Simulation summary

HSE06 on r2SCAN geometries run on non-crystalline InGaZnO4 formed by cooling at 270 kelvin per picosecond, nearest metal to an H on metal at an O vacancy holding one H (charge +1) (remark: such values missed their lab check; a learned potential made the glass; some sites include a lasting rearrangement of the glass) finished: absolute ⁷¹Ga C_Q (highest of 14 sites where that metal is Ga) = 30.0 MHz, SD (1σ) of absolute ⁷¹Ga C_Q values (14 Ga sites) = 7.9 MHz, size of the quadrupole coupling C_Q of ⁷¹Ga (mean over the 9 sites where it's bonded to 3 O and 1 H) = 18.5 MHz, size of the quadrupole coupling C_Q of ⁷¹Ga (mean over the 4 sites where it's bonded to 4 O and 1 H) = 14.5 MHz